Calculated properties

Formula  Symmetry  Functional  Remark  net magnetic moment μ [μB per atom]
CoW  Pm-3m  SCAN  not the ground state  1.10
trigonal Ga₂MnO₄  P3̄m1  r2SCAN+rVV10  not the ground state  0.70